Calculated properties

[r2SCAN+rVV10] a shorted capacitor of polar (Pca21) Hf0.5Zr0.5O2 (001) between O-ended RuO2(100) electrodes, 8 cation planes thick, ordered alloy, rutile RuO2 strained to fit the film, abrupt single-domain model, polarization counted from cubic fluorite, with 1/2 N added for each outermost cation at its top interface, polarized toward the top interface, at the interface that the polarization points away from (remark: not checked against measurements): N_contacts/A for Zr(film)–O(electrode) = 5.0 per nm², minimum d(Zr–O) across the interface (film Zr, electrode O) = 2.18 angstrom, interatomic distance averaged over Zr(film)···O(electrode) contacts = 2.34 angstrom, N_contacts/A for Zr(film)–Ru(electrode) = 7.6 per nm², minimum d(Zr–Ru) across the interface (film Zr, electrode Ru) = 2.96 angstrom, interatomic distance averaged over Zr(film)···Ru(electrode) contacts = 3.38 angstrom